r2SCAN gives orthorhombic Rb3CoO2 in #62 an effective hole mass parallel to b of 34 m0 and an effective hole mass along the crystallographic c axis of 45 m0.

r²SCAN+rVV10 predicts that KBSe4 in C2/c has a m_h* along [101] of 0.60 m0, a m_h* along [10−1] of 1.4 m0 and an effective hole mass parallel to b of 7.5 m0.

r²SCAN+U gives tetragonal Sr2MnSnO6 in #123 a m* of holes parallel to the (001) plane of 2.4 m0 and an effective hole mass along the crystallographic c axis of 1.1 m0.

r²SCAN+rVV10 gives orthorhombic K2ZrS3 in #63 an effective hole mass along the crystallographic c axis of 0.46 m0, an effective hole mass parallel to b of 0.84 m0 and a m_h* (∥ a) of 19 m0.

r²SCAN+U predicts that triclinic AgNi2TeO6 in #1 has a hole effective mass at 5° from the b axis of 0.99 m0, an effective hole mass along a direction tilted 18° from the normal to the b–c plane of 2.1 m0 and a m_h* at 18° from [10−1] of 9.6 m0.

r2SCAN gives tetragonal Sr2(HF)2(HF2)2(PF6)F in #91 a m* of holes parallel to the (001) plane of 24 m0 and an effective hole mass along the crystallographic c axis of 19 m0.

r2SCAN predicts that tetragonal Hf3Pt4Bi4 in #121 has a m* of holes parallel to the (001) plane of 0.29 m0 and an effective hole mass along the crystallographic c axis of 25 m0.

r2SCAN gives triclinic CeZr7O16 in #1 a m_h* at 3° from [01−1] of 1.6 m0, an effective hole mass along a direction tilted 10° from the normal to the b–c plane of 2.4 m0 and a m_h* at 10° from [011] of 21 m0.